[ωB97X-D3(BJ)] gaseous AsMe2(NHtBu)⁺, doublet, cation of: (tert-butylamino)dimethylarsine: shortest As-C distance (center to ligand) = 1.923 Å, longest As-C distance (center to ligand) = 1.931 Å, As-N distance = 1.787 Å, C-As-C angle = 106 degrees, smallest C-As-N angle = 102 degrees, largest C-As-N angle = 110 degrees